DFT results

optB88-vdW predicts that Te substituting for Se (next to 3 Hf) in Hf2ZrS4Se2 (P3m1) (1 in 8) has a substitution energy E_sub of 0.79 eV.
PBEsol predicts that ordered MgS0.2Se0.8 (Immm) has an E_f of -1.30 eV atom⁻¹.
PBEsol predicts that a slab cut parallel to the (001) plane of CuPd3Ba3 (ca. 15 Å thick, in the ordered crystal's own setting, outermost Pd sites occupied by Rh) has an electron work function of 2.63 eV.
HSE06 gives In2Ir (101) (I4/mcm) (slab thickness = 6.4 Å) a N(E) within ~0.2 eV of EF of 0.392 states/eV per atom.
r²SCAN+rVV10 predicts that Cu6Sc5Mg (Immm) has a N(E) within ~0.4 eV of EF of 0.636 states/eV per atom.
rev-vdW-DF2 gives the (0001) surface of Au2Ga2Sn (P63/mmc) (6.4 Å film) (remark: doubtful: it includes the strain energy of another functional's geometry) an E_surf of 0.78 J/m^2.
HISS gives RhMgRbCl6 (11-20) (P312) (slab thickness = 12.5 Å) an IP of 8.45 eV.
HSE06 gives Zn2Cd2Se3Te (11-20) (R3m) (slab thickness = 8.4 Å) an E_surf of 0.27 J/m^2.
MACE-MPA-0 (machine-learned potential) gives C(N) in Ba4NaB3N6 (Im-3m) (substituted fraction x = 1/12) a substitution energy E_sub of 3.01 eV.
BLYP gives the (100) surface of Ir2Co (C2/m) (14.0 Å film) (remark: doubtful: it includes the strain energy of another functional's geometry) an E_surf of 2.20 J/m^2.
r2SCAN gives C(B) in CrB-type manganese monoboride (C doping level: 8.33%) a N(E) within ~0.4 eV of EF of 0.356 states/eV per atom, a spin polarization near the Fermi level of 2.36 %, a net spin magnetization integrated over the cell of 23.71 μB and a maximum spin magnetic moment on a single atom of 2.163 μB.
PBEsol gives the (100) face of HfGe2 (hafnium digermanide) (Cmcm) (slab thickness = 9.5 Å) a N(E) within ~0.2 eV of EF of 0.502 states/eV per atom.
HSE06 predicts that Ti2Sr3O6 (101) (I4/mmm) (slab thickness = 11.5 Å) has a calculated bandgap energy of 0.00 eV.
r²SCAN+SOC gives Al2SiTe (110) (I-42d) (slab thickness = 14.7 Å) (remark: doubtful: it includes the strain energy of another functional's geometry) an E_surf of 0.74 J/m^2.
PBEsol predicts that As(Sb) in MgBa2SbO6 (Fm-3m) (substituted fraction x = 1/4) has a N(E) within ~0.4 eV of EF of 0.620 states/eV per atom.
PBEsol gives Hf2ScPt2Ag3 (Amm2) a cell volume per atom of 18.4 A^3/atom.
r2SCAN predicts that Sn3NiPt2La3 (10-10) (P-62m) (slab thickness = 6.6 Å) has a N(E) within ~0.2 eV of EF of 0.746 states/eV per atom.
rVV10 predicts that VTi2Se6 (C2/m) has a magnetic moment of 0.13 Bohr magnetons per atom.
PET-MAD-S 1.6 (machine-learned potential) predicts that neutral v(W) in TiWC2 (Pmm2) (32-site supercell, all Δμ = 0 relative to the elemental phases) has an E_f of 5.98 eV.
HSE06 predicts that a neutral V vacancy in Ba2V2O5 (P4/mmm) (36-atom cell, from the pure elements) (remark: doubtful: it includes the strain energy of another functional's geometry) has an E_f of -6.16 eV.
vdW-DF predicts that the (110) surface of Y2Cu2Ga (Cmmm) (11.6 Å film) has a N(E) within ~0.2 eV of EF of 0.681 states/eV per atom.
HSE06 predicts that AgSbS (100) (Pnma) (slab thickness = 12.3 Å) has a nearest-neighbor distance averaged over all atoms of 2.450 Å, a height difference between the highest and lowest nuclei in the film of 10.52 Å and a shortest nearest-neighbor distance of 2.407 Å.
HSE06 gives P(S) (next to 3 W) in a sheet of SnW2TaS8 (substituted fraction x = 1/32) a substitution energy E_sub of 1.61 eV.
r²SCAN+SOC predicts that the (100) surface of Zr3SiN (Cmcm) (6.9 Å film) has a N(E) within ~0.2 eV of EF of 0.785 states/eV per atom.